Calculated properties

formula  symmetry  method  volume per atom [Å³/atom]
TaNi₂Pt  Pmn2₁  DFT (r2SCAN)  13
ScPaHf₂₃Si₇O₆₄  P4̄2m  DFT (r2SCAN)  11
Sr₃Ti₂Ta₂O₁₂  Pn3̄m  hybrid DFT (HSE06)  13
GdCd7Zn8SbTe7Se8  R3m  r2SCAN+rVV10  29
ScGa(BO₃)₂  R3̄  DFT (r2SCAN)  9
Ca₄Ce₄Al₄Ge₃SiO₂₄  R3  r2SCAN+U  10
As₂SeS₂  P2₁/c  r2SCAN+rVV10  24
TlAg2InS4  I-4  r2SCANh  25